Relaxed structures from a DFT study of RuCp2 adsorbed on bare Cu(100)

They can include metastable forms and reference structures, such as a clean host or a free molecule. Learned potentials proposed many of the starting structures, and made any amorphous part.

A slab (C10Cu64H10Ru), relaxed in r2SCAN+rVV10 with the first 32 atoms held:
85
Lattice="10.07 0 0 0 10.07 0 0 0 26" pbc="T T F"
Cu 1.259 1.259 5
Cu 3.776 1.259 5
Cu 6.294 1.259 5
Cu 8.811 1.259 5
Cu 1.259 3.776 5
Cu 3.776 3.776 5
Cu 6.294 3.776 5
Cu 8.811 3.776 5
Cu 1.259 6.294 5
Cu 3.776 6.294 5
Cu 6.294 6.294 5
Cu 8.811 6.294 5
Cu 1.259 8.811 5
Cu 3.776 8.811 5
Cu 6.294 8.811 5
Cu 8.811 8.811 5
Cu 0 0 6.78
Cu 2.518 0 6.78
Cu 5.035 0 6.78
Cu 7.553 0 6.78
Cu 0 2.518 6.78
Cu 2.518 2.518 6.78
Cu 5.035 2.518 6.78
Cu 7.553 2.518 6.78
Cu 0 5.035 6.78
Cu 2.518 5.035 6.78
Cu 5.035 5.035 6.78
Cu 7.553 5.035 6.78
Cu 0 7.553 6.78
Cu 2.518 7.553 6.78
Cu 5.035 7.553 6.78
Cu 7.553 7.553 6.78
Cu 8.812 6.297 8.545
Cu 1.256 8.812 8.544
Cu 8.79 1.247 8.585
Cu 1.27 1.27 8.559
Cu 3.796 1.272 8.592
Cu 6.29 1.263 8.601
Cu 1.273 3.784 8.564
Cu 3.786 3.767 8.605
Cu 6.282 3.756 8.593
Cu 8.792 3.757 8.569
Cu 1.265 6.288 8.572
Cu 3.77 6.28 8.564
Cu 6.284 6.282 8.56
Cu 3.795 8.831 8.569
Cu 6.306 8.832 8.585
Cu 8.799 8.824 8.576
Cu 2.502 0.001 10.289
Cu 0.018 2.523 10.274
Cu 2.508 5.047 10.332
Cu 7.554 5.05 10.29
Cu 10.031 5.035 10.267
Cu 5.03 7.533 10.274
Cu 7.555 7.513 10.279
Cu 2.518 7.594 10.265
Cu 10.064 7.559 10.291
Cu 0.04 10.068 10.279
Cu 2.485 2.498 10.39
Cu 5.01 2.542 10.418
Cu 7.588 2.533 10.38
Cu 5.057 5.066 10.39
Cu 5.019 10.034 10.378
Cu 7.604 10.019 10.414
Ru 3.732 3.819 12.237
C 5.298 0.607 12.418
C 5.505 2.039 12.378
C 6.937 2.252 12.42
H 1.657 5.984 12.368
C 7.575 0.984 12.483
C 6.569 10.044 12.482
H 4.354 0.144 12.683
H 8.626 0.823 12.684
H 7.395 3.199 12.687
H 6.734 8.994 12.682
C 2.294 5.308 12.929
H 4.89 2.649 13.105
H 0.979 3.514 13.216
H 4.138 6.538 13.277
C 1.907 4.02 13.433
C 3.587 5.629 13.465
C 2.956 3.546 14.262
C 3.998 4.544 14.282
H 2.972 2.603 14.789
H 4.929 4.476 14.824

A slab (C10Cu64H10Ru), relaxed in rev-vdW-DF2 with the first 32 atoms held:
85
Lattice="10.204 0 0 0 10.204 0 0 0 26.3458" pbc="T T F"
Cu 1.276 1.276 5.066
Cu 3.826 1.276 5.066
Cu 6.378 1.276 5.066
Cu 8.928 1.276 5.066
Cu 1.276 3.826 5.066
Cu 3.826 3.826 5.066
Cu 6.378 3.826 5.066
Cu 8.928 3.826 5.066
Cu 1.276 6.378 5.066
Cu 3.826 6.378 5.066
Cu 6.378 6.378 5.066
Cu 8.928 6.378 5.066
Cu 1.276 8.928 5.066
Cu 3.826 8.928 5.066
Cu 6.378 8.928 5.066
Cu 8.928 8.928 5.066
Cu 0 0 6.87
Cu 2.551 0 6.87
Cu 5.102 0 6.87
Cu 7.653 0 6.87
Cu 0 2.551 6.87
Cu 2.551 2.551 6.87
Cu 5.102 2.551 6.87
Cu 7.653 2.551 6.87
Cu 0 5.102 6.87
Cu 2.551 5.102 6.87
Cu 5.102 5.102 6.87
Cu 7.653 5.102 6.87
Cu 0 7.653 6.87
Cu 2.551 7.653 6.87
Cu 5.102 7.653 6.87
Cu 7.653 7.653 6.87
Cu 1.287 1.286 8.671
Cu 3.844 1.289 8.7
Cu 6.374 1.283 8.708
Cu 8.906 1.265 8.698
Cu 1.29 3.832 8.674
Cu 3.838 3.816 8.712
Cu 6.365 3.809 8.703
Cu 8.91 3.809 8.679
Cu 1.283 6.371 8.682
Cu 3.823 6.364 8.674
Cu 6.368 6.366 8.672
Cu 8.931 6.382 8.655
Cu 1.272 8.927 8.655
Cu 3.845 8.948 8.679
Cu 8.917 8.942 8.688
Cu 6.39 8.951 8.694
Cu 0.017 2.556 10.41
Cu 7.657 5.121 10.423
Cu 10.171 5.102 10.402
Cu 5.099 7.638 10.41
Cu 7.656 7.617 10.415
Cu 2.552 7.691 10.399
Cu 10.201 7.657 10.429
Cu 0.038 10.201 10.415
Cu 2.536 10.203 10.423
Cu 2.517 2.528 10.533
Cu 5.074 2.574 10.543
Cu 7.686 2.573 10.508
Cu 2.546 5.109 10.457
Cu 5.125 5.133 10.532
Cu 5.089 10.175 10.5
Cu 7.7 10.157 10.54
Ru 3.783 3.863 12.373
C 5.416 0.619 12.549
C 5.577 2.064 12.509
C 6.713 0.028 12.64
C 7.006 2.324 12.571
H 1.75 6.081 12.558
C 7.684 1.075 12.652
H 4.482 0.126 12.831
H 7.432 3.293 12.838
H 8.748 0.948 12.853
H 6.91 9.183 12.859
C 2.382 5.38 13.107
H 4.918 2.641 13.236
H 1.02 3.606 13.391
H 4.265 6.574 13.452
C 1.971 4.089 13.6
C 3.694 5.667 13.632
C 3.024 3.579 14.412
C 4.092 4.557 14.43
H 3.023 2.624 14.934
H 5.035 4.462 14.965

A slab (C10Cu64H10Ru), relaxed in vdW-DF2 with the first 32 atoms held:
85
Lattice="10.6168 0 0 0 10.6168 0 0 0 27.4118" pbc="T T F"
Cu 1.327 1.327 5.271
Cu 3.981 1.327 5.271
Cu 6.636 1.327 5.271
Cu 9.289 1.327 5.271
Cu 1.327 3.981 5.271
Cu 3.981 3.981 5.271
Cu 6.636 3.981 5.271
Cu 9.289 3.981 5.271
Cu 1.327 6.636 5.271
Cu 3.981 6.636 5.271
Cu 6.636 6.636 5.271
Cu 9.289 6.636 5.271
Cu 1.327 9.289 5.271
Cu 3.981 9.289 5.271
Cu 6.636 9.289 5.271
Cu 9.289 9.289 5.271
Cu 0 0 7.148
Cu 2.655 0 7.148
Cu 5.308 0 7.148
Cu 7.963 0 7.148
Cu 0 2.655 7.148
Cu 2.655 2.655 7.148
Cu 5.308 2.655 7.148
Cu 7.963 2.655 7.148
Cu 0 5.308 7.148
Cu 2.655 5.308 7.148
Cu 5.308 5.308 7.148
Cu 7.963 5.308 7.148
Cu 0 7.963 7.148
Cu 2.655 7.963 7.148
Cu 5.308 7.963 7.148
Cu 7.963 7.963 7.148
Cu 1.315 1.329 8.987
Cu 3.999 1.319 9.048
Cu 6.649 1.28 9.029
Cu 9.276 1.306 9.031
Cu 1.332 3.982 9.038
Cu 6.627 3.982 9.001
Cu 9.306 3.982 8.996
Cu 1.315 6.635 8.987
Cu 3.998 6.645 9.047
Cu 6.649 6.685 9.031
Cu 9.277 6.656 9.03
Cu 1.317 9.29 8.999
Cu 4.015 9.291 9.032
Cu 3.951 3.982 9.145
Cu 6.648 9.29 9.07
Cu 9.255 9.291 9.06
Cu 0.032 0.011 10.826
Cu 10.579 2.646 10.844
Cu 7.995 2.686 10.815
Cu 7.995 5.279 10.816
Cu 10.579 5.317 10.844
Cu 0.033 7.953 10.825
Cu 2.621 7.997 10.815
Cu 2.622 10.585 10.816
Cu 8.006 0.058 10.93
Cu 2.541 2.536 10.899
Cu 5.41 2.596 10.856
Cu 2.541 5.428 10.899
Cu 5.41 5.37 10.857
Cu 8.01 7.905 10.925
Cu 5.276 7.967 10.921
Cu 5.279 10.615 10.922
Ru 3.968 3.981 12.396
C 5.726 8.594 13.207
C 5.768 10.029 13.197
C 7.075 8.118 13.278
C 7.941 9.247 13.319
C 7.143 10.427 13.26
H 4.921 0.056 13.397
H 7.494 0.817 13.434
H 7.37 7.091 13.439
H 4.841 8.003 13.405
H 9.01 9.217 13.463
C 3.66 2.805 14.334
H 1.642 3.79 14.297
C 2.715 3.886 14.308
C 3.452 5.119 14.321
H 3.027 6.109 14.324
H 3.418 1.755 14.354
H 5.906 2.82 14.406
C 4.98 3.37 14.364
C 4.851 4.799 14.356
H 5.661 5.508 14.392
